DFT results

PBEsol on r²SCAN+rVV10 geometries predicts that an unsupported 5-cation-layer (111) slab cleaved from ferroelectric o-Hf$_{0.5}$Zr$_{0.5}$O$_{2}$ (Pca21) (polar axis c, Hf and Zr in alternate planes, with 2 × (O replaced by NH) on each face per 45 Å² cell) (remark: not checked against measurements; sensitive to the arrangement of H) has a vacuum level at the polarization's positive face minus that at its negative face of -1.37 eV.